Q: What does PBEsol on rescaled r2SCAN geometries give for Cl hopping between interstitial positions in ZrB₂ (No. 191) (remark: not checked against measurements)?
A: The migration barrier for 3D diffusion without ZPE correction is 1.02 eV and the activation energy for three-dimensional migration including r2SCAN zero-point energy is 0.99 eV.

Task: estimate the ωB97X-D3(BJ) result for IrF₅I + HI → IrF₄I₂ + HF (gas-phase protonolysis).
Answer: interatomic distance R(H-F) of the newly created bond in the second product 0.93 Å and MBO of the newly formed H–F bond in product 2 0.97

Q: What does RPBE//rev-vdW-DF2 give for the reaction Rh(hfac)(CO)₂* → Rh(hfac)(CO)* + CO* on Rh(111) precovered with 10.2 Si per nm² (1.57 nm² cell, hfac: hexafluoroacetylacetonate) (remark: the barrier may be too high, as the path starts above the reactants' lowest state; it binds differently on the clean surface)?
A: The ΔΔE_TS (covered − clean, each vs. gas phase) is -0.18 eV.

Q: What does optB88-vdW//rev-vdW-DF2 give for O-precovered Ru(101̄5) (8.9 O per nm²) with adsorbed CH₃ (simulation cell of 1.35 nm² in the surface plane) (remark: the same calculation in rev-vdW-DF2 missed its lab check on clean surfaces; the layer rearranges into a higher form than its reference, and a lower one may exist; the search may have missed a lower arrangement of the layer)?
A: The ΔE_ads (negative for stable adsorption) is -1.97 eV and the shift in adsorption energy vs. the clean surface (positive if weaker) is 0.58 eV.